Calculated properties

DFT (r2SCAN) predicts that hexagonal Sr2PtGa3 (P63/mmc, #194) has a colour CIELAB (L*) of 75, a colour CIELAB (a*) of 4, a colour CIELAB (b*) of -1 and a colour CIELAB (C*) of 5.
r2SCAN+rVV10 gives tetragonal Ca2LaBiN (P4/mmm, #123) a nearest neighbours (Ca–N) of 2.46 Å, a nearest neighbours (La–N) of 2.51 Å and a nearest neighbours (La–Bi) of 3.49 Å.
r2SCAN+rVV10 shifted to the HSE06 gap gives orthorhombic Pd2Te3 (Cmcm, #63) a theoretical onset above band gap of 0.58 eV, an onset of direct absorption at 10 per μm of 1.30 eV, a direct absorption at 589 nm of 35 per μm and an efficiency of an ideal solar cell 0.5 μm thick by direct absorption of 9.9 %.
r2SCAN+rVV10 predicts that triclinic C12H44N4O16P4 (P-1, #2) has an electron effective mass of 1.00 electron masses.
DFT (r2SCAN) gives orthorhombic MoMn2B4 (Immm, #71) a states at the Fermi level per eV per atom of its element (Mo 4d) of 0.57, a states at the Fermi level per eV per atom of its element (Mn 3d) of 0.64 and a states at the Fermi level per eV per atom of its element (B 2p) of 0.077.
r2SCAN+rVV10 predicts that tetragonal KLi2CuI4 (I-42m, #121) has an electron effective mass of 0.33 electron masses.
DFT (r2SCAN) predicts that orthorhombic MgZn14Ga (Amm2, #38) has an interband ε2 (3 eV) of 9.9 and an interband ε2 (5 eV) of 1.5.
DFT (r2SCAN) gives KBeScSe3 (Cmcm) a volume of 24.2 Å³ per atom.
r2SCAN+rVV10 predicts that triclinic CdInGaTeSe3 (P1, #1) has a mean Bader charge (Cd) of 0.74 e, a mean Bader charge (In) of 1.05 e, a mean Bader charge (Ga) of 0.98 e, a mean Bader charge (Te) of -0.49 e and a mean Bader charge (Se) of -0.76 e.
DFT (r2SCAN) gives monoclinic ordered PbZr0.5Ti0.5O3 (Cm, #8) a bulk modulus of 117 GPa. Experimentally, PbZr0.5Ti0.5O3 (alloy) has a bulk modulus of 76 GPa (ceramic, sample possibly porous).
DFT (r2SCAN) gives tetragonal Ca2Ni4AlSn3 (P-4m2, #115) an interband ε2 (3 eV) of 7.5 and an interband ε2 (5 eV) of 6.2.
DFT (r2SCAN) predicts that orthorhombic HfTiB3 (Cmcm, #63) has a mean Bader basin volume (Hf) of 13.8 Å³, a mean Bader basin volume (Ti) of 8.7 Å³ and a mean Bader basin volume (B) of 9.6 Å³.